We ran r²SCAN on HSE06 geometries on Ta on Hf's site next to Y on Hf's site in monoclinic HfO2 (space group P21/c) (charge +1, spin 1/2, about C1 symmetry, nucleus: Ta with 7 O at 1.90 to 2.20 Å, part of the defect, 3.71 Å from the atom with the most spin) (remark: transition-metal guests' couplings missed their lab check; the isotropic part lacks core polarization; in a test radical the isotropic part was over 25% off the all-electron value) and found that its ¹⁸¹Ta anisotropic hyperfine parameter b (A∥ = a + 2b) is 0.12 MHz. When interstitial Ta in zinc-blende GaAs (space group F-43m) (charge +2, spin 3/2, about Td symmetry, nucleus: Ta with 4 Ga at 2.67 to 2.68 Å and 6 As at 2.84 Å, part of the defect and with the most spin) is calculated with DD-PBE0 on HSE06 geometries (remark: transition-metal guests' couplings missed their lab check; the orbital term is left out, and may be large; the isotropic part lacks core polarization), the ¹⁸¹Ta anisotropic hyperfine parameter b (A∥ = a + 2b) is 0.00 MHz.